{"compound": "LiBiO₃", "space_group": "R-3, rhombohedral", "method": "GGA-PBE", "remark": "doubtful", "hole mass (harmonic mean over directions) [m_e]": 3.772}